First-principles data

hybrid DFT (HSE06) gives ordered Ti₀.₂₅Zr₀.₇₅S₁.₅Se₀.₅ (space group R3̄m, rhombohedral) a computed electronic band gap of 0.56 eV.
r²SCAN+SOC predicts that Mn3CuAl4 (space group Pmmm) (+2.4% biaxial strain in the (001) plane) has a net spin moment of 1.10 μ_B/atom.